Simulation summary

Within rVV10, 1T-ZrS2 is found to have an atomic volume of 23 Å³ per atom. Within HSE06, tetragonal ZrTiGe2Te2 (P4mm, No. 99) is found to have an atomic volume of 20 Å³ per atom. rhombohedral Ga3AlN4 (R-3m, No. 166) was studied in PET-MAD-S 1.6 (machine-learned potential), where its atomic volume equals 9 Å³ per atom. Within PBEsol, trigonal Rb2InScS4 (P-3m1, No. 164) is found to have an atomic volume of 24 Å³ per atom. tetragonal Sr2Fe2OS2Cl2 (I4/mmm, No. 139) (under uniaxial strain of -2% in the [001] direction) was studied in HSE06, where its atomic volume equals 19 Å³ per atom. tetragonal RbK3S2 (P-4m2, No. 115) was studied in PET-OMAD-S (machine-learned potential), where its atomic volume equals 34 Å³ per atom. orthorhombic AgCu (Pmma, No. 51) was studied in PET-OMAD-S (machine-learned potential), where its atomic volume equals 14 Å³ per atom. Sr2ZnHg3Al4 (Amm2) was studied in PBEsol, where its atomic volume equals 22 Å³ per atom. trigonal Al3N2P (P31m, No. 157) was studied in r2SCAN, where its atomic volume equals 13 Å³ per atom. tetragonal TaCuPtPd (I-4m2, No. 119) was studied in PBEsol, where its atomic volume equals 14 Å³ per atom. orthorhombic TeSe2 (Cmmm, No. 65) was studied in r2SCAN+D3(BJ), where its atomic volume equals 29 Å³ per atom. Within PBEsol, tetragonal CsLiHgS2 (I-4m2, No. 119) is found to have an atomic volume of 25 Å³ per atom.